* B2Eu2GeO8(100) slab (Pbcn, orthorhombic), outermost layer O, subsurface B: DFT (r2SCAN) depth of empty surface states below the conduction band minimum 0.17 eV, tensile surface stress τ averaged over in-plane directions 2.2 N/m
* AsBaPd(0001) slab (P-6m2, hexagonal), outermost layer a half-occupied layer of Ba, subsurface PdAs: r²SCAN+rVV10 tensile surface stress τ averaged over in-plane directions 0.2 N/m
* Cu2In2S3Se (C2, monoclinic), substitutional Cr impurity at the Cu site: r²SCAN with HSE06 band edges no. of unpaired e⁻ (charge +1) 4, no. of unpaired e⁻ (charge 0) 5
* NiP5Ti2(101) slab (Pnma, orthorhombic), outermost layer Ni, subsurface 2 P: DFT (r2SCAN) surface energy σ 1.5 J/m^2
* sudburyite (PdSb), (0001) facet, outermost layer Sb, subsurface Pd: DFT (r2SCAN) vacuum work function 4.7 eV
* Nb2MoO8 (P1), Fe on Nb's site, site 1a at 0.37 0.13 0.26: DD-RSH-CAM charge-state transition level (-2/-1) referenced to the VBM 2.02 eV, charge-state transition level (-2/-1) under the CBM 2.34 eV
* Cs3MnF7 (P4/mbm), (100) surface, ending in Cs over F, from the bulk band edges: hybrid DFT (HSE06) ionization potential (IP) 7.1 eV
* zinc-blende GaAs (F-43m), Sn on Ga's site next to a vacancy of Ga: hybrid DFT (HSE06) (remark: Sn_Ga–v_Ga can rearrange into a lower defect; v_Ga can rearrange into a lower defect) pair binding energy for Sn_Ga⁺¹ + V_Ga⁻¹ ⇌ (Sn_Ga-V_Ga)⁰ (energy cost of separating the pair) 0.49 eV, pair binding energy for Sn_Ga⁺¹ + V_Ga⁻² ⇌ (Sn_Ga-V_Ga)⁻¹ (energy cost of separating the pair) 0.70 eV, pair binding energy for Sn_Ga⁺¹ + V_Ga⁻³ ⇌ (Sn_Ga-V_Ga)⁻² (energy cost of separating the pair) 0.93 eV
* N6OP4 (Pnnm, orthorhombic), O self-interstitial: hybrid DFT (HSE06) charge-state transition level (0/+1) referenced to the VBM 1.51 eV, donor ionization energy (0/+1) 4.51 eV, charge-state transition level (-2/0) referenced to the VBM 2.19 eV, charge-state transition level (-2/0) under the CBM 3.83 eV
* monoclinic ZrO2 (P21/c), Ca on Zr's site next to Cl on O's site: hybrid DFT (HSE06) (remark: the host may rearrange around Ca_Zr–Cl_O(+1)) charge-state transition level (-1/+1) referenced to the VBM 1.22 eV, charge-state transition level (-1/+1) under the CBM 3.99 eV
* Sc5Al (Cmmm), (001) surface, ending in 3 Sc over Sc2Al: DFT (r2SCAN) vacuum work function 3.3 eV
* ZrPtGa (P-62c), (10-10) surface, ending in Zr over Pt2Ga2 and, on the other side, ending in 2 Ga over 2 Pt: DFT (r2SCAN) average surface energy 1.99 J/m^2, directionally averaged mean tensile surface stress f 2.1 N/m
* AlCuMg2Se4(110) slab (I-42m, tetragonal), outermost layer CuAlSe2, subsurface Mg2Se2, from the bulk band edges: hybrid DFT (HSE06) electron affinity 3.6 eV
* m-HfO2, complex formed by a Hf-site vacancy and a substitutional Si impurity at the Hf site: hybrid DFT (HSE06) (remark: Si_Hf–v_Hf(-4) may not be converged; Si_Hf–v_Hf can rearrange into a lower defect) charge-state transition level (-4/-3) referenced to the VBM 1.78 eV, charge-state transition level (-4/-3) under the CBM 3.90 eV
* Cd3BeS4 (P-43m), S on Cd's site: r²SCAN with HSE06 band edges (remark: further charges may be stable) zero-phonon energy for hole capture at a centre of charge -2 1.86 eV, relaxation energy for hole capture in charge state -2 0.54 eV, emission maximum assuming radiative hole capture by a center of charge -2 1.33 eV, emission linewidth at 300 K for hole capture by the -2 charge state 0.41 eV
* cubic spinel In2S4Zn, substitutional Ni impurity at the Zn site, in the growth environment that most promotes this defect: r²SCAN with HSE06 band edges formation energy in the +4 charge state with the Fermi level at the valence band maximum -0.33 eV, formation energy in the +3 charge state with the Fermi level at the valence band maximum -0.34 eV, formation energy in the +2 charge state with the Fermi level at the valence band maximum 0.14 eV, formation energy in the +1 charge state with the Fermi level at the valence band maximum -0.11 eV, formation energy in the 0 charge state with the Fermi level at the valence band maximum 0.44 eV, formation energy in the -1 charge state with the Fermi level at the valence band maximum 2.33 eV
* stannite-type CdCu2SnTe4, substitutional Li impurity at the Cd site: r²SCAN+rVV10 with HSE06 band edges acceptor ionization energy (-1/0) 0.04 eV, charge-state transition level (-1/0) under the CBM 0.67 eV
* LuSbZr(101) slab (I4/mmm, tetragonal), outermost layer a half-occupied layer of Zr, subsurface Lu: DFT (r2SCAN) surface energy σ 1.5 J/m^2
* α-quartz O2Si, complex formed by a substitutional Hf impurity at the Si site and a substitutional Hf impurity at the Si site: hybrid DFT (HSE06) pair binding energy for Hf_Si⁰ + Hf_Si⁰ + h⁺ ⇌ (Hf_Si-Hf_Si)⁺¹ (energy cost of separating the pair) 0.31 eV, pair binding energy for Hf_Si⁰ + Hf_Si⁰ ⇌ (Hf_Si-Hf_Si)⁰ (energy cost of separating the pair) -0.27 eV, pair binding energy for Hf_Si⁻¹ + Hf_Si⁰ ⇌ (Hf_Si-Hf_Si)⁻¹ (energy cost of separating the pair) 0.39 eV
* α-Al2O3, complex formed by interstitial Cu and a substitutional Ca impurity at the Al site: DFT (r2SCAN) (remark: Ca_Al–Cu_i(+3) may not be converged) pair binding energy for Ca_Al⁰ + Cu_i⁺³ ⇌ (Ca_Al-Cu_i)⁺³ (energy cost of separating the pair) 0.63 eV
* scheelite-type GeO4Zr, substitutional Al impurity at the Ge site: r²SCAN with HSE06 band edges (remark: further charges may be stable) emission linewidth at 300 K for electron capture by the 0 charge state 0.67 eV
* LaRu3Si2 (P6/mmm), La and Ru on each other's sites, charge: 0: DFT (r2SCAN) (remark: ends as another defect, in which an exchanged atom lies far from the site that it was given) energy required to interchange two atoms on nearby lattice sites 2.82 eV
* β-Ga2O3 (C2/m, monoclinic), interstitial Zn: r²SCAN with HSE06 band edges (remark: further charges may be stable) charge-state transition level (+1/+2) referenced to the VBM 4.06 eV, charge-state transition level (+1/+2) under the CBM 0.12 eV, donor ionization energy (0/+1) 0.03 eV
* Nb: DFT (r2SCAN) shortest Nb–Nb distance 2.86 Å